When aqueous ClO⁻ oxidation of the corner SiH-Si bond on an H-terminated Si10 cage representing Si(111) (stepwise oxidative pathway, 1 M etchant, 3 added explicit waters) is calculated with PBE0-D3(BJ)/SMD//B3LYP-D4 (remark: this method missed its lab check; only the oxidant's O transfer was searched, and its Cl transfer may be much faster), the effective activation Gibbs energy at 25 °C (maximum rise above the lowest preceding minimum, reactants included) is 52.6 kJ/mol and the log10 of the per-bond transition state theory rate in s⁻¹ at 25 °C in 1 M etchant is 3.6.
We ran ωB97M-V/SMD//B3LYP-D4 on the Si–H hydrolysis step for Si(SiH3)2(OH)-H in water, facilitated by NH3 (silicon cluster model) (associative attack at 1 molar etchant, with 3 more water molecules included explicitly) (remark: this method missed its lab check; rough, as its top isn't a saddle) and found that its effective activation Gibbs energy at 25 °C (maximum rise above the lowest preceding minimum, reactants included) is 72.6 kJ/mol, its log10 of the per-bond transition state theory rate in s⁻¹ at 25 °C in 1 M etchant is 0.1 and its log_10 of the per-bond second-order Eyring rate constant (M⁻¹ s⁻¹) at 25 °C in the dilute limit is 0.1.
When the aqueous cleavage of the In-P bond of In(OH)2(H2O)-PH2 (a cluster model of InP) by HF (1 further explicit water, etchant at 1 mol/L, a path on which the metal first binds the new group) is calculated with ωB97M-V/SMD//B3LYP-D4 (remark: this method missed its lab check; the metal has fewer neighbors than in many solids, so may react far more easily than its film; the metal may hold too few waters; ωB97M-V's barriers on metals are below measured ones), the Δ‡G at 25 °C (greatest increase from the reactants or any preceding local minimum, counting those off the path) is 95.7 kJ/mol and the log10 of the per-bond transition state theory rate in s⁻¹ at 25 °C in 1 M etchant is -4.0.
We ran PBE0-D3(BJ)/SMD//B3LYP-D4 on the bond-cleaving attack of HF, accompanied by HCl, on the Si–N bond of the Si3N4 cluster model Si(OH)3-NHSi(OH)3 in water (3 extra explicit H2O, [preassociated etchant] = 1 M, associative mechanism) (remark: this method missed its lab check; ωB97M-V's Si-N barriers are far below those from measured etch rates) and found that its effective activation Gibbs energy at 25 °C (maximum rise above the lowest preceding minimum, reactants included) is 16.6 kJ/mol and its log10 of the Eyring rate constant per bond (s⁻¹) at 25 °C and 1 M preassociated etchant is 9.9.
We ran DLPNO-CCSD(T)/CBS//B3LYP-D4 plus ωB97M-V/SMD solvation on the aqueous-phase hydrolysis of the Al-P linkage by water in the AlCl2(H2O)-PH2 cluster representing AlP (hydrolyzed in pure water, 3 more waters included explicitly) (remark: this method missed its lab check; the metal has fewer neighbors than in many solids, so may react far more easily than its film; the metal may hold too few waters; ωB97M-V's barriers on metals are below measured ones) and found that its effective activation Gibbs energy at 25 °C (maximum rise above the lowest preceding minimum, reactants included) is 39.6 kJ/mol and its log10 of the per-bond transition state theory rate in s⁻¹ at 25 °C in pure H2O is 5.9.
We ran ωB97M-V/C-PCM//B3LYP-D4 on aqueous Si-O scission with HF as the etching species (Si(OH)2F-OSi(OH)3 cluster for SiO2) (6 additional explicit water molecules, 1 M etchant, associative pathway, not the lowest path found) (remark: this method missed its lab check) and found that its effective activation Gibbs energy at 25 °C (maximum rise above the lowest preceding minimum, reactants included) is 40.9 kJ/mol.
When Si–N bond cleavage by aqueous OH⁻ in the silicon nitride cluster model Si(NH2)3-NH2 (associative attack at 1 molar etchant, with 2 more water molecules included explicitly) is calculated with ωB97M-V/SMD//B3LYP-D4 (remark: this method missed its lab check; ωB97M-V's Si-N barriers are far below those from measured etch rates), the effective activation Gibbs energy at 25 °C (maximum rise above the lowest preceding minimum, reactants included) is 71.3 kJ/mol, the log10 of the per-bond transition state theory rate in s⁻¹ at 25 °C in 1 M etchant is 0.3 and the log_10 of the per-bond second-order Eyring rate constant (M⁻¹ s⁻¹) at 25 °C in the dilute limit is 0.3.
When the aqueous oxidation of the Si-H bond of SiH2(GeH3)-H (a cluster model of SiGe) by peracetic acid with HF (3 further explicit waters, etchant at 1 mol/L, its parts already together, multistep oxidation) is calculated with LC-ωPBE-D3(BJ)/SMD//B3LYP-D4 (remark: this method missed its lab check), the effective activation Gibbs energy at 25 °C (maximum rise above the lowest preceding minimum, reactants included) is 158.2 kJ/mol and the log10 of the Eyring rate constant per bond (s⁻¹) at 25 °C and 1 M preassociated etchant is -14.9.